crystal; symmetry; method; remark; ΔH_f [eV/atom]
In3BN3P; P3m1, no. 156; r²SCAN; -; -0.1
RbMgH2F; P4/mmm, no. 123; HSE; -; -1.3
Ag3BiSe4; P-43m; WC; -; 0.0
Al5P2As2Bi; R3m, no. 160; GGA-PBEsol; -; -0.3
ordered PbSe0.75Te0.25; C2/m, no. 12; r2SCAN+rVV10+SOC; -; -0.5
Sc2IrZn; Fm-3m, no. 225; r²SCAN; -; -0.8
Ti6HfNb2In3; Cmmm, no. 65; r2SCAN+D3(BJ); -; -0.2
TaVSi2Sb2; P4mm, no. 99; PET-OMat-S (machine-learned potential); -; -0.3
SrPbC4N4S4; C2, no. 5; r²SCAN; -; -0.3
BaHf2As2; I4/mmm, no. 139; r2SCAN+SOC; -; -1.0
Ca2LaO2; R-3m; SevenNet-0 (machine-learned potential); doubtful: it includes the strain energy of another functional's geometry; -2.2
PbMg2ZnSeTe3; Amm2, no. 38; GGA-PBEsol; -; -0.6
ordered AlP0.5Sb0.5; R3m, no. 160; r²SCAN; -; -0.4
In2Ga2Sb3As; P3m1, no. 156; optB86b-vdW; -; -0.1
ZrVS4; Cm, no. 8; LDA; -; -1.4
ZrZnCoAl; F-43m; r²SCAN; -; -0.4